Simulation summary

Crystal  Case  Method  Remark  Result
Ge(100)-(2×1) whose dimer atoms each bear one Cl, after 6.3 O per nm² have adsorbed  reaction O(g) → O(surface), 1.28 nm² supercell  HSE06//r²SCAN+rVV10  r2SCAN+rVV10 missed its lab check on metals; a rebuilt layer, which a real surface needn't reach  mean reaction energy (from zero up to this coverage) -4.99 eV
Zr segregated to the coincidence interface between Mo(110) and body-centered cubic Ta(110)  area per solute 0.63 nm², surface cell ratio 9:8, relative rotation 19.5°, residual Ta strain 1.1% / 1.1%  RPBE  the same calculation in r2SCAN missed its lab check; an idealized interface, with no sites tried inside the Ta; an atom of the conductor has entered the other material  Rice-Wang change in the work of separation per solute atom (negative if embrittling) (solute on the Ta fracture surface) 0.46 eV